Simulation summary

According to r2SCAN, MgAu7Al2(103) surface [I4/mmm] has a surface energy of 0.94 J m⁻².

According to r2SCAN, Zr2Rh5Ga [P4/mmm] has a cell volume per atom of 15.2 Å³/atom.

According to HSE06, In2SnS [I-42d] has a calculated smallest direct gap of 0.21 eV, a ρ of 5.08 g cm⁻³ and an energy relative to competing phases of 83 meV/atom.

At the the RPA on the bulk modulus (on r2SCAN's orbitals) level, La3Ni4As4 [Immm] shows a B0 (RPA) of 112.1 GPa.

According to r2SCAN, Cu2Au5 [I4/mmm] has an incompressibility of 154 GPa.

According to r2SCAN, Ti2MnRh [Fm-3m] has an incompressibility of 207 GPa.

At the PBEsol level, Ti2Ta3B6 [Cmmm] shows an incompressibility of 279 GPa.

According to HSE06, AgInSiS4 [I-4] has a calculated energy gap of 2.93 eV.